With HISS, we obtain for Sc2Cu9Ga (P4/mmm, tetragonal) (on the lattice of Sc2Co9Ga) a DOS within ~0.4 eV of E_F of 0.382 states/eV per atom.